In1 Ta3 (P4/mmm, no. 123)
functional: rev-vdW-DF2
lowest ω_opt(Γ) (< 0 if imaginary): 107.9 1/cm

Mo1 O12 W3 (Pm, no. 6)
functional: PET-MAD-S 1.6 (machine-learned potential)
lowest ω_opt(Γ) (< 0 if imaginary): -84.25 1/cm

Cd1 S2 Zn1 (R3m, no. 160)
functional: HSE
lowest ω_opt(Γ) (< 0 if imaginary): 37.81 1/cm

β-hafnium molybdate, (001) plane strained biaxially by +2%, remaining dimensions unchanged
functional: GGA-PBEsol
lowest ω_opt(Γ) (< 0 if imaginary): 69.03 1/cm

Mo1 Ta1 Ti1 W1 (Pmmm, no. 47)
functional: EAM (force field)
lowest ω_opt(Γ) (< 0 if imaginary): 98.62 1/cm

Mo2 Nb1 Pt1 (Ama2, no. 40)
functional: PET-MAD-S 1.6 (machine-learned potential)
lowest ω_opt(Γ) (< 0 if imaginary): 68.55 1/cm

SrMgSSe (R3m)
functional: GGA-PBEsol
lowest ω_opt(Γ) (< 0 if imaginary): 118.1 1/cm
average κ_L at 300 K: 3.000 W m⁻¹ K⁻¹
in-plane (⊥ c) lattice thermal conductivity at 300 K: 2.831 W m⁻¹ K⁻¹
lattice thermal conductivity parallel to c (300 K): 3.337 W m⁻¹ K⁻¹
average lattice thermal conductivity of the isotopically pure crystal at 300 K: 3.036 W m⁻¹ K⁻¹

Pd4PtAg4 (I4/mmm)
functional: EAM (force field)
lowest ω_opt(Γ) (< 0 if imaginary): 91.66 1/cm